Simulation summary

We ran r2SCAN+D3(BJ)-ATM+SOC on stannite HgCu2GeS4 in I-42m (+2% biaxial strain in the (100) plane, other dimensions held) and found that its energy difference ΔE with respect to the unstrained lattice is 7.938 meV per atom and its mean in-plane stress σ_∥ (positive = tensile) is 3.103 GPa.